DFT-PBEsol predicts that TaIrGa5 (P4/mmm) (constrained to the ZrIrGa5 lattice) has a near-Fermi-level density of states (DOS, window half-width ≈ 0.2 eV) of 0.419 states/eV per atom. vdW-DF-cx gives BaSrAuZn (R3m) a near-Fermi-level density of states (DOS, window half-width ≈ 0.2 eV) of 0.861 states/eV per atom and an average electron speed at the Fermi level of 3.662 10⁵ m/s. DFT-r2SCAN gives LiZn2AlSe4 (I-42m) a calculated bandgap energy of 2.6 eV. r²SCAN+D3(BJ) gives RhCuTe4 (P2/m) (uniaxially strained by +1.6% along [100]) an average volume per atom of 25 Å^3/atom. DFT-HSE06 predicts that HfZr4Au (P4/mmm) has an elastic constant C33 of 141.3 GPa, an elastic constant C44 of 70.13 GPa, a polycrystalline Poisson's ratio ν (Hill average) of 0.300, a speed of sound (longitudinal, polycrystalline) of 4.292 km/s, a v_t (polycrystal) of 2.296 km/s and a θ_D^el of 271.9 K. optB86b-vdW gives Sr2Bi2O2S3 (C2/m) a calculated bandgap energy of 1.5 eV. SCAN+rVV10 predicts that ZrSnPtS4Se2 (Cm) has a m_e* of 0.68 m_e. DFT (LDA) predicts that Cu2ZnSiSe2Te2 (Fmm2) has an average volume per atom of 23 Å^3/atom.